formula; system; functional; remark; result
the aqueous equilibrium [Ti(OH)4(H2O)2] + HSO3⁻ + H⁺ ⇌ [Ti(SO3)(OH)2(H2O)2] + 2 H2O; ligand, in any protonation state: sulfite; ωB97M-V/C-PCM//B3LYP-D4 with no outer waters and a literature proton hydration energy; not checked against measurements, and ωB97M-V/SMD's mean absolute error on binding constants is 8.1 log units; base-10 logarithm of the equilibrium constant at 25 °C 8.5
amorphous Si3N4 with 4.3 NH2 and 4.3 NH per nm², carrying the product of N-H* + Ru(EtCp)2 → N-Ru(EtCp)* + EtCpH; reaction Ru(EtCp)* + H2 → RuH* + EtCpH, 1.16 nm² cell, gas at 10 Pa; transition-state theory on optB88-vdW//r²SCAN+rVV10; "not checked against measurements; its edge-sharing tetrahedra may be unusually reactive; one patch of a glass that a learned potential made; the precursor's own reaction is doubtful; the slab has a lower form; with estimated vibrations"; log10 k_fwd (k_fwd in s⁻¹, adsorbed reactant) at 250 °C 1.9
gaseous PdCp(NH2)⁻; rearranged, anion of: amido(cyclopentadienyl)palladium; ωB97M-V//ωB97X-D3(BJ); -; multiplicity of the electronic ground state 2
the reaction Ni(CH2CHCH2)(Cp)* → Ni(cyclo[CCHCHCHCH])(CH2CHCH2)* + H* on Si-terminated NiSi2(111) precovered with 5.2 I per nm²; 1.15 nm² cell; RPBE//rev-vdW-DF2; "the surface itself rearranges; DFT didn't follow the whole path"; transition-state energy referenced to the vapor-phase reactant 3.68 eV
bare TiN(100); "C atom (bonded to 3 C and Ru; one of 2 alike) of intact adsorbed tricarbonyl(2,3-dimethylbutadiene)ruthenium, coverage 0.86 per nm²"; r²SCAN ΔSCF on r²SCAN+rVV10 geometries; not checked against measurements; initial-state part of the C 1s shift (relative to C bonded to 3 C and Ru in gaseous Ru(dmbd)(CO)3, after adding the adsorbate-free surface's work function) -0.90 eV
P-4m2 Si3Ge with 7.5×10²⁰ In atoms/cm³ occupying 6.25% of the Ge positions; ordered alloy, periodic array of neutral dopants, at the undoped r2SCAN lattice, no spin-orbit coupling; HSE06 on r²SCAN geometries; not checked against measurements; "v_doped/v_undoped (band velocity at the Fermi surface, supercell folding corrected) 0.99; Bloch character of the unfolded band at the Fermi energy 78 %; indium admixture in the band at the Fermi energy 8.0 %; projected weight of the undoped band on the atom to be replaced, at the Fermi surface 2.1 %"
a-Ga-Zn-O (cation ratio Ga:Zn = 5:1); "O atom (of a hydroxyl; neighbours Ga at 1.89 Å (which has 5 O), Ga at 1.94 Å (3 O); H at 0.970 Å; 0.97 Å from the defect) at interstitial H (charge -1; as a hydroxyl; nearest metals Ga at 2.4 Å, Ga at 2.4 Å, Zn at 2.9 Å, Ga at 2.9 Å and Ga at 3.3 Å)"; r2SCAN meta-GGA; "such values missed their lab check; a learned potential made the glass; metals trap two of the electrons, and in HSE06 such forms are almost never as stable as charge +1"; "¹⁷O quadrupolar coupling constant C_Q 7.90 MHz; EFG asymmetry parameter η 0.76"
antipolar orthorhombic (Pbca) ZrO2 with La on 12.5% of the cation sites and compensating vacancies on 3.12% of the O sites, with the dopants filling adjacent cation planes in turn, normal to the polar phase's a axis; stress-free, Zr28La4O62 cell; r²SCAN+rVV10; not checked against measurements; "shortest pseudocubic lattice parameter 5.101 angstrom; pseudocubic lattice parameter bpc, with apc ≤ bpc ≤ cpc 5.160 angstrom; largest of the three pseudocubic cell lengths 5.330 angstrom"
bare (0001)-oriented ruthenium surface; "surface Ru atom (bonded to 9 Ru, and to N of the adsorbate; level with the adsorbate-free surface's top heavy atom; one of 3 alike) beside intact adsorbed benzotriazole, coverage 0.99 per nm²"; r²SCAN+rVV10; -; "lower end of the Ru–Ru bond-length range 2.59 angstrom; longest Ru–Ru bond length 2.75 angstrom; interatomic distance of the Ru-N bond (substrate to adsorbate) 2.26 angstrom"
a-SiO2 (4.1 OH/nm²); "Cl atom (bonded to Hf; accepting an H bond from O; one of 4 alike) of intact adsorbed HfCl4, coverage 0.69 per nm²"; r²SCAN ΔSCF on r²SCAN+rVV10 geometries; "its lab check passed, but had no case like this; one small patch, and a learned potential made the glass; the surface is metastable, as it has a lower form"; Cl 2p3/2 core-level binding energy (CLBE, from the surface's pre-adsorption vacuum level, aligned to one measured peak) 204.17 eV
Si-I; Cl_Si center, charge +2, spin 1/2, about C2v symmetry, nucleus: Cl with 2 Si at 2.39 to 2.47 Å, part of the defect, 2.97 Å from the atom with the most spin; HSE06 hybrid DFT; "the isotropic part lacks core polarization; in a test radical the isotropic part was over 25% off the all-electron value"; "³⁵Cl principal hyperfine coupling constant of smallest magnitude 252 MHz; principal component of A(³⁵Cl) with the second-largest magnitude 254 MHz; largest-magnitude principal value of the ³⁵Cl hyperfine tensor 254 MHz"
gaseous ZnH(CF3); name: hydrido(trifluoromethyl)zinc; ωB97M-V//ωB97X-D3(BJ); not checked against measurements; "vertical IP 11.08 eV; adiabatic ionization potential 10.18 eV; EA (adiabatic) 0.29 eV; vertical photodetachment energy of the anion 1.26 eV"